Simulation summary

rock-salt sodium fluoride (No. 225), +1% biaxial strain in the (001) plane by GW (G0W0 from PBE) => theoretical minimum direct band gap 10.77 eV [lab value: unstrained NaF (Fm-3m): band gap 11.5 eV (approximate value)]